DFT results

Task: estimate the r2SCAN+D4 result for GaNH<sub>2</sub> (P3m1).
Answer: theoretical density 3.40 g/cm^3 and E<sub>compound</sub> − E<sub>competing</sub> phases 44 meV atom⁻¹

Task: estimate the r2SCAN+rVV10 result for LiScTe<sub>2</sub> (P-3m1).
Answer: theoretical density 4.99 g/cm^3, E<sub>compound</sub> − E<sub>competing</sub> phases -52 meV atom⁻¹ and cohesive energy E<sub>c</sub> 4.11 eV/atom

Task: estimate the r2SCAN result for Fe<sub>2</sub>IrPt (I4/mmm).
Answer: theoretical density 15.24 g/cm^3, E<sub>compound</sub> − E<sub>competing</sub> phases 5 meV atom⁻¹, cohesive energy E<sub>c</sub> 5.80 eV/atom and density of states at the Fermi level 0.51 per eV per atom

Q: What does PBEsol give for GaAl (P4/nmm)?
A: The theoretical density is 4.77 g/cm^3 and the density of states at the Fermi level is 0.38 per eV per atom.

Q: What does r2SCAN give for HfTiO<sub>4</sub> (P2/c)?
A: The theoretical density is 7.67 g/cm^3 and the cohesive energy E<sub>c</sub> is 7.28 eV/atom.
In the lab, HfTiO4 (Pbcn) shows a density of 7.21 g/cm³.

Task: estimate the r2SCAN result for BaSbS<sub>2</sub>I (Cmcm).
Answer: theoretical density 4.59 g/cm^3, E<sub>compound</sub> − E<sub>competing</sub> phases 30 meV atom⁻¹ and cohesive energy E<sub>c</sub> 3.64 eV/atom

Task: estimate the r2SCAN result for MgNiZnGe (F-43m).
Answer: theoretical density 6.45 g/cm^3, cohesive energy E<sub>c</sub> 2.95 eV/atom and density of states at the Fermi level 0.317 per eV per atom

Task: estimate the r2SCAN+rVV10 result for K<sub>2</sub>NaGaP<sub>2</sub> (Ibam).
Answer: theoretical density 2.59 g/cm^3 and cohesive energy E<sub>c</sub> 2.79 eV/atom
When it is measured, the density is 2.521 g/cm³ (orthorhombic, X-ray density).